RPBE run on rock-salt MgS [Fm-3m], +1.5% biaxial strain in the (111) plane finished: directional harmonic mean hole mass ⟨1/mh*⟩⁻¹ = 0.523 m0
DFT-PBEsol run on Li4AgF5 [C2/m], +0.75% biaxial strain in the (001) plane (remark: doubtful) finished: directional harmonic mean hole mass ⟨1/mh*⟩⁻¹ = 7.001 m0
revTPSS run on rhombohedral KSn4P3O12 [R3c], biaxially strained by +2.4% in the (0001) plane, cell otherwise fixed (remark: doubtful: the cells may differ in a second way, such as a distortion that only some of them made, so their differences needn't come from the stated change) finished: directional harmonic mean hole mass ⟨1/mh*⟩⁻¹ = 2.310 m0
PBE+D3(BJ) run on BiSbSeTe2, two-dimensional (2D) nanosheet finished: directional harmonic mean hole mass ⟨1/mh*⟩⁻¹ = 0.250 m0
DFT (LDA) run on monoclinic LaY5Al2O12 [Cm], sheared by +1.12% between the [001] and [010] axes (remark: doubtful) finished: directional harmonic mean hole mass ⟨1/mh*⟩⁻¹ = 1.892 m0
DFT-PBEsol run on cubic perovskite LaAlO3, +0.8% biaxial strain parallel to (001) (remark: doubtful) finished: directional harmonic mean hole mass ⟨1/mh*⟩⁻¹ = 0.892 m0
DFT-PBEsol run on trigonal Sc4AlBN6 [P3m1] finished: directional harmonic mean hole mass ⟨1/mh*⟩⁻¹ = 4.811 m0
DFT-PBEsol run on rhombohedral LiAg3H4F8 [R-3m] (remark: doubtful) finished: directional harmonic mean hole mass ⟨1/mh*⟩⁻¹ = 7.418 m0
mBJ run on anatase-type ZrO2 finished: directional harmonic mean hole mass ⟨1/mh*⟩⁻¹ = 2.563 m0
DFT (LDA) run on monoclinic PbMgSe2 [Cm] (remark: doubtful: the gap is so narrow that the bands may be inverted) finished: directional harmonic mean hole mass ⟨1/mh*⟩⁻¹ = 0.118 m0
DFT-r2SCAN run on Mg3Cd3Zn2S8 [C2/m] finished: directional harmonic mean hole mass ⟨1/mh*⟩⁻¹ = 0.557 m0
DFT-PBEsol run on YAlO3 [Pnma], -1% uniaxial strain along [001] finished: directional harmonic mean hole mass ⟨1/mh*⟩⁻¹ = 1.003 m0, elastic strain energy = 0.971 meV/atom, uniaxial stress (tension positive) = -2.870 GPa
DFT-r2SCAN run on HfSe2, two-dimensional (2D) nanosheet finished: directional harmonic mean hole mass ⟨1/mh*⟩⁻¹ = 0.198 m0
DFT-r2SCAN run on scheelite-type AgTcO4, under uniaxial strain of +3% in the [001] direction (remark: doubtful) finished: directional harmonic mean hole mass ⟨1/mh*⟩⁻¹ = 2.107 m0
rev-vdW-DF2 run on WMo3Te8 [Imm2], -1.2% uniaxial strain along [010] finished: directional harmonic mean hole mass ⟨1/mh*⟩⁻¹ = 1.436 m0, elastic strain energy = 0.632 meV/atom, uniaxial stress (tension positive) = -0.602 GPa
DFT-PBEsol run on Zr3Ge3N8 [Imm2], +1% uniaxial strain along [001] (remark: doubtful) finished: directional harmonic mean hole mass ⟨1/mh*⟩⁻¹ = 2.470 m0
r2SCAN+D3(BJ) run on zinc-blende GaN [F-43m], +2.25% uniaxial deformation along [001], cell otherwise fixed finished: directional harmonic mean hole mass ⟨1/mh*⟩⁻¹ = 0.368 m0, elastic strain energy = 5.006 meV/atom, uniaxial stress (tension positive) = 6.594 GPa; vs expt.: unstrained GaN (wurtzite, P63mc): hole mass = 0.8 m_e (approximate)
DFT (LDA) run on orthorhombic TiSi2O6 [C222], pressure: 12 GPa (remark: doubtful) finished: directional harmonic mean hole mass ⟨1/mh*⟩⁻¹ = 1.892 m0
DFT-r2SCAN run on tetragonal ordered Sc0.5Al0.5N [P4/mmm], biaxially strained by +3% in the (100) plane, cell otherwise fixed finished: directional harmonic mean hole mass ⟨1/mh*⟩⁻¹ = 0.323 m0, elastic strain energy = 30.71 meV/atom, average in-plane stress (σxx + σyy)/2 (tensile > 0) = 15.62 GPa
rev-vdW-DF2 run on trigonal W2Mo2SeTe7 [P3m1] finished: directional harmonic mean hole mass ⟨1/mh*⟩⁻¹ = 1.359 m0
DFT-PBE run on smithsonite (ZnCO3) [R-3c] finished: directional harmonic mean hole mass ⟨1/mh*⟩⁻¹ = 1.742 m0
PBE+D3(BJ) run on Sb3AsSe3 [R3m], +2.4% uniaxial strain along [1-100], other dimensions held (remark: doubtful) finished: directional harmonic mean hole mass ⟨1/mh*⟩⁻¹ = 0.820 m0
DFT-PBEsol run on cubic SrZrO3, pressure: 2.5 GPa (remark: doubtful) finished: directional harmonic mean hole mass ⟨1/mh*⟩⁻¹ = 1.201 m0
DFT-r2SCAN run on rhombohedral GaAlO3 [R-3c], lattice parameters set to InAlO3 values finished: directional harmonic mean hole mass ⟨1/mh*⟩⁻¹ = 0.724 m0
vdW-DF-C09 run on Cu2AlGaO4 [P-31m] (remark: doubtful) finished: directional harmonic mean hole mass ⟨1/mh*⟩⁻¹ = 4.227 m0
DFT-PBE run on Pb3TiF10 [Pmmm] finished: directional harmonic mean hole mass ⟨1/mh*⟩⁻¹ = 1.555 m0
r2SCAN+D3(BJ) run on tetragonal Sn5MgO6 [P4mm], +1.5% biaxial strain parallel to (001) finished: directional harmonic mean hole mass ⟨1/mh*⟩⁻¹ = 1.472 m0, elastic strain energy = 4.252 meV/atom, average in-plane stress (σxx + σyy)/2 (tensile > 0) = 2.723 GPa
DFT (LDA) run on tetragonal InAl2AsSb2 [I-4m2] finished: directional harmonic mean hole mass ⟨1/mh*⟩⁻¹ = 0.100 m0
DFT-PBE run on Ga3Al3P2As4 [P3m1], +1.12% shear strain between [1-100] and [0001] finished: directional harmonic mean hole mass ⟨1/mh*⟩⁻¹ = 0.207 m0
DFT-r2SCAN run on monoclinic KSbS2 [C2/c], sheared by +2.25% between the [001] and [010] axes finished: directional harmonic mean hole mass ⟨1/mh*⟩⁻¹ = 0.900 m0, elastic strain energy = 0.259 meV/atom, τ_shear = 0.125 GPa
WC run on WMo3SSe7, two-dimensional (2D) nanosheet, in-plane εxx = εyy = -1% finished: directional harmonic mean hole mass ⟨1/mh*⟩⁻¹ = 0.570 m0
DFT-PBE run on trigonal ordered Ga0.5Al0.5N [P3m1] finished: directional harmonic mean hole mass ⟨1/mh*⟩⁻¹ = 0.664 m0